Simulation summary

Q: What does HSE06 (partly with r2SCAN force constants) + T-matrix and Boltzmann transport give for La on Ga's site in wurtzite GaN [P63mc] (charge +1, 1 unpaired electron, no free-carrier scattering, 1e20 defects/cm³) (remark: the same calculation in r2SCAN missed its lab check on dopants that give free carriers; leaves out scattering by the defect's spin or reorientation; rough, as its electronic state depends on the k-points)?
A: The mode-averaged phonon scattering rate at 1 THz due solely to defect-induced mass disorder is 0.046 ns⁻¹, the mode-averaged phonon scattering rate at 1.5 THz due solely to defect-induced mass disorder is 0.27 ns⁻¹, the mode-averaged phonon scattering rate at 2 THz due solely to defect-induced mass disorder is 1.0 ns⁻¹, the mode-averaged phonon scattering rate at 3 THz due solely to defect-induced mass disorder is 12 ns⁻¹, the mode-averaged phonon scattering rate at 4 THz due solely to defect-induced mass disorder is 75 ns⁻¹ and the mode-averaged phonon scattering rate at 6 THz due solely to defect-induced mass disorder is 27 ns⁻¹.

Q: What does r2SCAN on r2SCAN+rVV10 geometries give for an unsupported 6-cation-layer slab model of the rutile (P42/mnm) TiO2 (110) surface (2×1 cell, bare, doped with 1 Ce for Ti per 38 Å² cell, dopants in the outermost cation layer) (remark: the same calculation in r2SCAN+rVV10 missed its lab check)?
A: The Ce dopant segregation energy referenced to the mid-film position, negative for favorable segregation is -0.734 eV per Ce.

Q: What does HSE06 ΔSCF give for an O atom (bonded to 1 Ga at 1.97 Å, 2 Zn at 1.99 to 2.04 Å and 1 In at 2.36 Å; 2.9 Å from the defect's centre; 3.3 Å into the amorphous InGaZnO4 from the interface) at Cu on Ga's site with added H (charge -1; 3.7 Å into the amorphous InGaZnO4 from the interface) in a stack of amorphous SiO2 on an amorphous InGaZnO4 substrate (structural model 2) (remark: atoms' shifts narrowly missed their lab check; one small model of the interface; includes a wider rearrangement of the stack; a lower structure may be missing)?
A: The O 1s core-level shift with respect to the mean binding energy in the interior of a-InGaZnO4 without the defect is -0.13 eV.

Q: What does r2SCAN+rVV10 give for polar orthorhombic HfO2 (space group 29) with cation-site Be at 3.12% and compensating O vacancies on 1.56% of the O sublattice (clamped to the polar phase's (111) plane at +2% biaxial strain, in its own lowest orientation, one quasi-random Hf31BeO63 cell)?
A: The mean Bader net atomic charge on beryllium is 1.76 e, the mean Bader net atomic charge on hafnium is 2.73 e and the mean Bader net atomic charge on oxygen is -1.37 e.

Q: What does harmonic transition-state theory on optB88-vdW//rev-vdW-DF2 give for the reaction Ru(CH3CH)Cp(CO)2* → RuCp(CO)2* + CH3CH* on Ru(10-11) (remark: the same calculation in rev-vdW-DF2 missed its lab check on barriers; a lower path, on which other bonds change too, may exist)?
A: The log₁₀(k_−1/s⁻¹), reverse step, per site with θ = 1 for each reacting adsorbate, T = 300 °C is 7.6.

Task: estimate the DFT (PBEsol) result for the open ledge along [11-2] on the (111) surface terminated by the Ti layer of TiN [Fm-3m, no. 225] (unreconstructed, one layer high, from the vicinal (375) surface with terraces 7.4 Å wide, second lowest-energy edge termination in PBEsol at midway chemical potentials, whose least coordinated atom is Ti with 2 neighbours, stoichiometric).
Answer: decrease in step formation energy per step period upon structural relaxation 364 meV, number of extra broken bonds per step period relative to the terraces (2.53 Å cutoff) 2, period along the step edge 5.16 angstrom and step height h 2.43 angstrom

Task: estimate the r2SCAN with semicore states result for a Zn atom (bonded to 4 O at 1.94 to 2.04 Å) in amorphous ternary oxide containing indium and zinc in a mole ratio of 1 to 2 (defect-free, quenched sample 6) (remark: such values missed their lab check; a learned potential made the glass; the sign means little, as η is near 1).
Answer: C_Q(⁶⁷Zn) -20.1 MHz

Q: What does rev-vdW-DF2 give for an ordered monolayer of the phosphonic acid C8H19O3P (R-PO(OH)2 → RPO3H* + ½ H2, R = octyl) on bare Pt(111) (5 molecules per nm², 1 per cell) (remark: this kind of calculation missed its lab check; such tilts were far too large; includes a rearrangement of the surface)?
A: The θ_tilt of the chains (vs surface normal) is 33 deg.

Q: What does ωB97M-V/SMD//B3LYP-D4 with 12 explicit outer waters give for the aqueous [Hf(C5H7NO4)(OH)2(H2O)2] complex (pentagonal bipyramidal, singlet, ligand bound by 1 amine N and 2 carboxyl O; ligand, in any protonation state: L-glutamate)?
A: The total outer-water charge (IAO) is -0.11 e.

Task: estimate the r2SCAN+rVV10 result for an orthorhombic (Pca2_1) Hf0.5Zr0.5O2(001) ferroelectric capacitor with Au(111) electrodes at zero bias (8 cation planes thick, ordered alloy, fcc Au strained to fit the film, abrupt single-domain model, polarization counted from cubic fluorite, polarized from bottom to top, with one O moved from the film's outermost layer into the electrode at the top interface, one per 79 Å², neutral cell, planes counted from the interface that the polarization points away from) (remark: not checked against measurements; an electrode reconstructed; the defect may be spread over several sites).
Answer: layer-resolved out-of-plane cation–anion polar shift (cation layer 2) 0.35 angstrom, layer-resolved out-of-plane cation–anion polar shift (cation layer 3) 0.27 angstrom, layer-resolved out-of-plane cation–anion polar shift (cation layer 4) 0.28 angstrom, layer-resolved out-of-plane cation–anion polar shift (cation layer 5) 0.29 angstrom, layer-resolved out-of-plane cation–anion polar shift (cation layer 6) 0.30 angstrom and layer-resolved out-of-plane cation–anion polar shift (cation layer 7) 0.31 angstrom

Q: What does LDA + Kubo-Greenwood on PBEsol geometries give for randomly placed Mg atoms on Si sites in NiSi [Pnma] (12.0 per 100 lattice sites, or 24% of the Si sites, atoms at rest, averaged over directions) (remark: a cell changed shape, which a film might not allow)?
A: The ρ_res is 101 uOhm cm and the specific residual resistivity of the defects ρ_0/c is 8.4 μΩ cm per % of sites.

Task: estimate the harmonic transition-state theory on RPBE//rev-vdW-DF2 result for O atom transfer from adsorbed MoOI to the Si-terminated Mo5Si3(110) surface, leaving MoI*.
Answer: log10 of the forward rate constant in s⁻¹ at 200 °C 8.3, log10 of the forward rate constant in s⁻¹ at 300 °C 9.0, log10 of the forward rate constant in s⁻¹ at 400 °C 9.6 and log₁₀(k_−1/s⁻¹), reverse step, per site with θ = 1 for each reacting adsorbate, T = 300 °C 8.5

Q: What does r2SCAN+rVV10 give for the etch step (*Ge)2(*SiH)Ge• + Cl2(g) → (*Ge)2(*SiH)GeCl + Cl(g) (the dangling bond taking Cl from Cl2) on hydrogen-passivated Si0.5Ge0.5(100)-2×1 surface with a single H bonded to every dimer atom (1.22 nm² cell) (remark: this method missed its lab check on barriers; no saddle was found; one random arrangement of the alloy; semilocal DFT tends to lower or remove radicals' barriers; the barrier from the intact adsorbed state is unknown)?
A: The E_a from the start of the path is 0.00 eV.

Task: estimate the r2SCAN+rVV10//rev-vdW-DF2 result for the reaction Hf(CH3O)(MeCp)2(NH3)* → Hf(CH3O)(MeCp)2* + NH3* on Hf/N-terminated HfN(100) (remark: the same calculation in rev-vdW-DF2 missed its lab check).
Answer: energy barrier for the surface reaction from the adsorbed initial state 1.11 eV

Task: estimate the r2SCAN with HSE06 band edges result for interstitial gold in α-quartz GeO2 [P3_121, no. 152] (remark: a lower state may be missing; the carriers may be the host's own; a charge may not be stable).
Answer: maximum stable charge state 3 e

Q: What does r2SCAN+rVV10 give for Ce-doped polar orthorhombic ZrO2 (Pca2₁) with Ce on 12.5% of cation sites ((111) film at 0% biaxial strain, one quasi-random Zr28Ce4O64 cell, uniform polarization reversal with the polar and spacer layers swapping roles)?
A: The V_TS per cation is 34.89 Å³ and the calculated electronic band gap (at the transition state) is 2.47 eV.

Task: estimate the HISS result for a platinum-for-aluminum substitution in wurtzite AlN [P6_3mc, no. 186] (net spin 2 μB at charge -1 and 1 μB at charge -2) (remark: such barriers missed their lab check, and real ones can be far lower).
Answer: classical activation energy for electron capture at charge -1, from the CC diagram 2.50 eV and Marcus activation energy for electron capture by the defect in charge state -1 0.81 eV

Q: What does r2SCAN meta-GGA give for missing O atom near the interface of amorphous ZrO2 with amorphous SiO2 (0.3 Å into the amorphous SiO2 from interface 2, at a site bonded to 1 Si + 2 Zr) (remark: one site in one model; shallow levels aren't counted; includes a wider rearrangement of the stack)?
A: The preferred charge state for a Fermi level at the valence band top of amorphous ZrO2 is 2 e and the q at E_F = E_CBM of amorphous ZrO2 is 0.00 e.

Q: What does HSE06+D3(BJ)//r2SCAN+rVV10 give for a single In adatom on α-cristobalite SiO2(101) with 2.4 OSiMe3 and 2.4 OH per nm² (unreacted with the surface) (remark: the same calculation in r2SCAN+rVV10 missed its lab check; an atom lies within the surface)?
A: The E_bind vs. free atom (> 0 if bound) is 0.83 eV.

Q: What does harmonic transition-state theory on optB88-vdW//rev-vdW-DF2 give for the WO2Cl2* + H* → WO2Cl* + HCl* step on Si-terminated WSi2(112) (tetragonal phase) at 7.2 nm⁻² H precoverage (1.24 nm² cell) (remark: the same calculation in rev-vdW-DF2 missed its lab check on clean surfaces' barriers; the layer rearranges into a higher form than its reference, and a lower one may exist; may be too fast, as any rise to the separated fragments isn't counted)?
A: The log10 of the forward rate constant in s⁻¹ at 200 °C, per site at unit coverages is -4.2, the log10 of the forward rate constant in s⁻¹ at 300 °C, per site at unit coverages is -1.0 and the log10 of the forward rate constant in s⁻¹ at 400 °C, per site at unit coverages is 1.2.

Task: estimate the G0W0 from r2SCAN + r2SCAN relaxation energies result for interstitial silicon in ordered In0.5Al0.5P [P-4m2, no. 115] (remark: a lower state may be missing; not converged with the cell's size; not checked against measurements).
Answer: (2+/0) defect level above the top of the valence band 1.23 eV

Task: estimate the r2SCAN meta-GGA result for bromine trapped by the nickel vacancy in Ni2Si [Pnma, no. 62] (the lowest of the inequivalent Ni sites, Br next to 9 Ni and 1 Si, one Si atom moved from its own site to a site of Ni).
Answer: nearest Br–Ni separation 2.25 angstrom, nearest Br–Si separation 2.93 angstrom and distance from Br to the nearest ideal Si lattice site (vacant) 0.22 angstrom

Task: estimate the ωB97M-V/SMD//B3LYP-D4 result for In(OH)2(H2O)-OZn(OH)(H2O)2(aq) (before any attack on the bond shown by the dash).
Answer: In-O Wiberg bond order (bond to the leaving group) 0.43, net atomic charge of the indium centre from intrinsic atomic orbitals 1.64 e, IAO charge q(O) of the leaving atom -1.03 e, highest occupied MO energy -10.295 eV and energy of the lowest unoccupied molecular orbital (which may be diffuse) 0.027 eV

Q: What does r2SCAN on PBEsol geometries give for Cl randomly substituted for W in W [Im-3m, no. 229] (6.0 per 100 lattice sites) (remark: many defects may have changed form on relaxing)?
A: The approximate W share of the projected DOS at the Fermi level is 98 % and the approximate Cl share of the projected DOS at the Fermi level is 2 %.

Task: estimate the r2SCAN+rVV10 result for polar o-HfO2 co-doped on the cation sublattice with Sc (3.12%) and P (3.12%) (stress-free, one quasi-random Hf30ScPO64 cell, uniform polarization reversal through the tetragonal structure) (remark: the tetragonal structure is distorted).
Answer: mean anion displacement between the two polarization states, relative to the cations 0.519 angstrom and path-averaged Z* per anion -1.94 e

Q: What does r2SCAN+rVV10 give for a (110) superlattice of perovskite SrTiO3 and SrSnO3 (1 and 1 cation planes in turn, stress-free, space group P21) (remark: not checked against measurements)?
A: The maximum oxygen offset with respect to its site in the ideal structure is 0.33 angstrom.

Q: What does PBEsol ΔSCF on r2SCAN+rVV10 geometries give for a surface Zr atom (bonded to 6 O, and to P of the adsorbate; 1.1 Å below the adsorbate-free surface's top heavy atom) beside intact adsorbed PH3 on clean (-111)-oriented monoclinic ZrO2 surface (coverage 0.75 per nm²) (remark: its lab check passed, but had no case like this; its calibration, in a metal, may not carry over; less sure for a transition metal in a compound)?
A: The Zr 3d5/2 binding energy (referenced to the vacuum level of the adsorbate-free surface, calibrated to one measured line) is 186.53 eV.

Task: estimate the DFT (PBEsol) result for antipolar orthorhombic Pbca HfO2 with cation fractions of 3.12% barium and 3.12% tungsten (stress-free, one quasi-random Hf30BaWO64 cell) (remark: not checked against measurements).
Answer: minimum pseudocubic lattice parameter 5.013 angstrom, second-longest pseudocubic lattice parameter 5.068 angstrom and longest pseudocubic lattice parameter 5.232 angstrom

Task: estimate the r2SCAN meta-GGA result for an O atom (bonded to 3 Ga and 1 Zn; 3.03 Å from the defect) at interstitial H (charge -1; as H on metal; nearest metals In at 1.8 Å, In at 3.0 Å, Ga at 3.1 Å, Ga at 3.2 Å and Ga at 3.2 Å) in In-Ga-Zn oxide (amorphous, 1:4:1 metal atomic ratio) (remark: such values missed their lab check; a learned potential made the glass; usually not the lowest form at this charge; includes a lasting rearrangement of the glass).
Answer: nuclear quadrupole coupling constant C_Q of ¹⁷O -1.95 MHz and EFG asymmetry parameter η 0.80

Q: What does DFT (PBEsol) give for the band of the Zr-O stretch of OH bonded to Hf and Zr (mixed with the bend of OH bonded to Hf and Zr; one mode per cell) at the reacting site after the step O-H* + ZrCl4 → O-ZrCl3* + HCl on hydroxylated monoclinic HfO2(-111), with 2.3 terminal OH and 2.3 bridging OH per nm² (1.3 nm² cell) (remark: such values missed their lab check in r2SCAN+rVV10; the product may have lower forms; less sure, as it couples to atoms that were held)?
A: The harmonic vibrational frequency is 588 cm-1.

Q: What does DFT (PBEsol) give for the band of the skeletal bend at Al bonded to C and three O (mixed with the Ga-O stretch of O bonded to Al, Ga and Zn; the higher in wavenumber of 2 such; one mode per cell) at the reacting site before the step O-AlMe(OiPr)* + H2O → O-Al(OH)(OiPr)* + CH4 (earlier: AlMe2(OiPr) monomer binds at O-H and loses Me as CH4) on amorphous InGaZnO4 with 6.9 OH per nm² (1.2 nm² cell) (remark: such values missed their lab check in r2SCAN+rVV10; one small patch, and a learned potential made the glass; less sure, as it couples to atoms that were held)?
A: The harmonic vibrational frequency is 503 cm-1.

Q: What does r2SCAN+rVV10 give for MoS2 [P6_3/mmc, no. 194] (2H polytype, in tension along [10-10], other stresses relaxed)?
A: The gap between the layers (at 12.5% tensile strain) is 3.070 Å, the gap between the layers (at 15% tensile strain) is 3.071 Å, the gap between the layers (at 17.5% tensile strain) is 3.067 Å, the gap between the layers (at 20% tensile strain) is 3.058 Å, the gap between the layers (at 22.5% tensile strain) is 3.046 Å and the gap between the layers (at 25% tensile strain) is 3.039 Å.